gaseous TaF4(NH2), name: amidotetrafluorotantalum by ωB97X-D3(BJ) => largest F–Ta–N bond angle 119 °